methylated amorphous SiO2 with 2.8 Si-CH3/nm² and 1.4 OH/nm² (model of SiOCH), reaction [C4H7O2]* + Ru(tmm)(CO)3 → [C4H7O2]Ru(tmm)(CO)2* + CO (Ru(tmm)(CO)3 = tricarbonyl(trimethylenemethane)ruthenium) at a full inhibitor layer of butanoic acid (bound by nPrCOOH + OH* → C4H7O2* + H2O; 0.7 per nm²), 1.45 nm² cell
functional: ωB97M-V//r2SCAN+rVV10
remark: not checked against measurements; an unconfirmed saddle; one patch of a glass that a learned potential made; the slab may have a lower form
transition-state energy (relative to the separated reactants): 1.30 eV
activation barrier (from the adsorbed state): 1.90 eV